Computed values

## WTiMo2S8 (space group #44), S_Mo^{×} defect, vs. pure elements, 24 atoms/cell
vdW-DF2 results
remark: doubtful: it includes the strain energy of another functional's geometry
formation energy: 6.04 eV

## ordered Hg0.4Zn0.6Se (space group #8), Zn_Hg^{×} defect (site 2 of 2), vs. pure elements, 30 atoms/cell
SevenNet-0 (machine-learned potential) results
formation energy: -1.09 eV

## Hf3VC2As2 (space group P3m1), neutral V-on-Hf antisite (site 2 of 3), 32-atom cell, from the pure elements
DFT (PBEsol) results
formation energy: 1.18 eV

## PtAgCuAl3 (space group Pmm2), neutral Al-on-Cu antisite, 24-atom cell, from the pure elements
r2SCAN+SOC results
formation energy: 0.30 eV

## MgCoNi2C (space group #123), V_Ni^{×} defect, vs. pure elements, 30 atoms/cell
BEEF-vdW results
remark: doubtful: it includes the strain energy of another functional's geometry
formation energy: 0.52 eV

## In6N2P3As (space group #8), V_P^{×} defect (site 1 of 2), vs. pure elements, 36 atoms/cell
DFT (PBEsol) results
formation energy: 1.50 eV

## CaCdI4 (space group #12), I_Ca^{×} defect, vs. pure elements, 36 atoms/cell
HSE06+D3(BJ) results
remark: doubtful: it includes the strain energy of another functional's geometry
formation energy: 6.93 eV

## LaPd8Cu4 (space group #12), Pd_i^{×} defect, vs. pure elements, 26 atoms/cell
PET-OMat-S (machine-learned potential) results
formation energy: 2.10 eV

## RbAg3Se2 (space group #12), Ag_Rb^{×} defect, vs. pure elements, 36 atoms/cell
PET-OMAD-S+D3(BJ) (machine-learned potential) results
formation energy: 3.30 eV

## CaAgAsO4 (space group #63), As_Ag^{×} defect, vs. pure elements, 28 atoms/cell
r2SCAN meta-GGA results
formation energy: 2.35 eV

## Be2Hg2STe3 (space group #25), S_Te^{×} defect (next to 2 Be), vs. pure elements, 32 atoms/cell
MACE-MPA-0 (machine-learned potential) results
formation energy: -0.39 eV

## Hf2MoPt (space group P4/mmm), neutral Pt-on-Hf antisite, 32-atom cell, from the pure elements
DFT (PBEsol) results
formation energy: 0.83 eV